Calculated properties

amorphous InGaZnO4 with a low mass density of 4.75 g cm⁻³, In atom (neighbours O at 2.05, 2.12, 2.13 and 2.42 Å; nearest metal Zn at 2.83 Å; 2.08 Å from the defect) with the most spin in its sphere at an O vacancy (charge +1; the missing O was bonded to 1 In, 1 Ga and 1 Zn; nearest metals Zn at 1.9 Å, In at 2.1 Å, Ga at 2.1 Å, Ga at 3.1 Å and Zn at 3.7 Å); HSE06 on r2SCAN geometries (remark: a learned potential made the glass; this form is never the stable one in HSE06); s-channel spin population in the atom's projector augmented-wave sphere: 0.176 electrons; spin-up minus spin-down p occupancy of the atom's PAW sphere: 0.094 electrons; l = 2 spin population in the atom's PAW augmentation sphere: 0.004 electrons